Calculated properties

Formula, Space group, Case, Theory, Remark, Result
Fe at the Σ19 (116)[1-10] symmetric tilt grain boundary in bcc Mo, -, "Mo substitutional site, 2.3 Å off the boundary plane, 1 solute/0.61 nm²", r2SCAN, this method missed its lab check, E_seg relative to a substitutional site in bulk Mo (negative if bound) -0.18 eV
HfO2, Pca21, "Al on Hf's site next to N on O's site, charge -1, spin 1/2, on the O site with 3 Hf at a mean 2.10 Å, about C1 symmetry, nucleus: Hf with 6 O at 2.02 to 2.31 Å and 1 N at 2.22 Å, 2.22 Å from the atom with the most spin, mean of 2 alike", PBEsol on HSE06 geometries, the electron may be partly the host's own; the isotropic part lacks core polarization, A_iso(¹⁷⁷Hf) -16.3 MHz; dipolar ¹⁷⁷Hf hyperfine coupling constant T (A∥ = a_iso + 2T) 0.64 MHz
amorphous Ga2O3 (a-Ga2O3), -, "O atom (bonded to 3 Ga; to 4 Ga without the defect; 3.91 Å from the defect) at an O vacancy with one H 2.4 Å away (charge -1; as H on metal; the missing O was bonded to 4 Ga; the metals nearest to the vacant site are Ga at 1.2 Å, Ga at 1.5 Å, Ga at 3.2 Å, Ga at 3.4 Å and Ga at 3.4 Å)", LAK on r2SCAN geometries, such values missed their lab check; a learned potential made the glass; metals trap two of the electrons, oxygen-17 quadrupolar coupling C_Q 4.13 MHz
clean (10-10) surface of GaN, -, "surface Ga atom (bonded to 3 N, and to O of the adsorbate; level with the adsorbate-free surface's top heavy atom; Ga-N 1.91 to 1.98 Å, Ga-adsorbate O 1.87 Å) beside reacted hexafluoroacetylacetone (enol) (split into C5HF6O2 (on Ga and N) and H (on N)), adsorbate coverage of 1.01 per nm²", r2SCAN on r2SCAN+rVV10 geometries, other products may be lower, "Bader atomic charge q(Ga) in the electronic ground state 1.70 e; Bader charge on Ga in the core-hole state, including the charge of the hole 2.02 e"
clean rutile GeO2(110) surface, -, "etch step *GeF + HF(g) → *GeF-F + H (on 1 O) (HF splitting its H-F bond; once the site has reacted with 1 HF), computational cell spanning 1.07 nm² in the surface plane", RPBE//r2SCAN+rVV10, not checked against measurements; a higher saddle may lie on the way; other bonds change too; sensitive to the slab's thickness, reaction barrier measured from the adsorbed initial state 0.78 eV; ΔETS vs. isolated reactants 0.54 eV; reverse barrier height 0.31 eV
"zinc-blende-type AlN alloyed with In and Gd at cation fractions of 16.7% and 16.7%, respectively", -, "unstressed, disorder represented by a single Al32In8Gd8N48 quasirandom cell", r2SCAN+rVV10, not checked against measurements, relative energy (wurtzite phase = 0) 42.3 meV per formula unit
amorphous HfO2 layer between (001)-oriented TiN electrodes, -, Ti atom (bonded to 5 N at 2.03 to 2.12 Å; 2.2 Å from the defect's centre; 2.1 Å into the electrode from the electrode's other outer plane) at an N vacancy (4.2 Å into the electrode from the electrode's outer plane) in a stack, r2SCAN ΔSCF, "atoms' shifts narrowly missed their lab check; one small model of the interface; the stack has a lower, rebuilt form", defect-induced shift in the Ti 2p binding energy of the same atom -0.26 eV
amorphous In-Ga oxide (In:Ga = 3:1), -, "In atom (bonded to 6 O at 2.10 to 2.27 Å), defect-free, quenched sample 5", r2SCAN with semicore states, "such values missed their lab check, which had only other elements; a learned potential made the glass", ¹¹⁵In NMR quadrupolar coupling parameter C_Q 225 MHz
pristine Ru(0001) slab, -, "band of the Ru-O stretch of O bonded to Mo and Ru (mixed with the Mo-Cl stretch of Cl bonded to Mo; the higher in wavenumber of 2 such; one mode per cell) at the reacting site before the step MoO2Cl* → MoO2* + Cl* (earlier: MoO2Cl2 dissociates at its bond to Cl), cell covering 1.0 square nanometres", rev-vdW-DF2, not checked against measurements, IIR per cell (E ⊥ surface) 22 km/mol
B(CH2)(CH3)2 + CH4 abstraction channel of the gas-phase B(CH3)3 + CH3 reaction, -, -, ωB97M-V//ωB97X-D3(BJ), -, κ_Eck at 100 °C for the highest-lying TS 5.3; κ_Eck at 200 °C for the highest-lying TS 2.7; κ_Eck at 300 °C for the highest-lying TS 1.9; κ_Eck at 400 °C for the highest-lying TS 1.6
amorphous SiO2 with 4.1 OH per nm², -, "band of the symmetric N-C stretch of CH3 bonded to N (2 modes per cell) at the reacting site before the step O-H* + O-Hf(C5H5)(NMe2)2* → (O)2Hf(C5H5)(NMe2)* + HNMe2 (earlier: HfCp(NMe2)3 binds at O-H and loses NMe2 as HNMe2), 1.5 nm² cell", PBEsol, "one small patch, and a learned potential made the glass", d_avg of the bonds involved in the stretching mode 1.456 Å
gaseous SiCl3(NH2), -, name: aminotrichlorosilane, binary-encounter-Bethe (BEB) theory on G0W0 levels//ωB97X-D3(BJ), this method missed its lab check, peak electron-impact TICS 15.3 Å²
amorphous Ga-Zn oxide (Ga:Zn = 1:1), -, "Ga atom (bonded to 4 O; 3.39 Å from the defect) at interstitial H (charge -1; as H on metal; nearest metals Zn at 1.6 Å, Zn at 1.8 Å, Ga at 2.8 Å, Zn at 2.9 Å and Zn at 2.9 Å)", r2SCAN, "not checked against measurements; a learned potential made the glass; usually not the lowest form at this charge; without the cell's charged background, about 0.2 eV higher per unit of positive charge; with the core hole its sign may differ", "initial-state Ga 1s binding energy relative to the average for gallium in the defect-free film -0.24 eV; Ga 1s binding energy shift without final-state effects, relative to the same atom in the absence of the defect -0.07 eV"
reaction Ir(acac)* + H* → Ir* + Hacac* on Ir(100), -, "Hacac: acetylacetone (enol), acac: acetylacetonate", rev-vdW-DF2, this method puts whole depositions too far uphill, ΔE_rxn (species adsorbed separately) 0.21 eV
pre-reaction complex of the gas-phase insertion Nb(CH3)3Cl2 + SiF2 → Nb(SiClF2)(CH3)3Cl, -, S = 0, ωB97X-D3(BJ), -, r_Nb–Cl (bond cleaved in the reaction) 2.39 Å; Mayer bond order for the niobium–chlorine bond that undergoes cleavage in the reaction 0.93; separation of the niobium and silicon atoms between which the reaction forms a bond 3.89 Å; Nb-Si MBO (bond formed on reaction) 0.05; separation of the silicon and chlorine atoms between which the reaction forms a bond 2.78 Å; Si-Cl MBO (bond formed on reaction) 0.24
GaAl3P4, "P-43m, No. 215", "gallium-site hafnium (HfGa), ordered alloy", r2SCAN, -, QTAIM charge of the Hf atom with the defect in the +1 charge state 1.96 e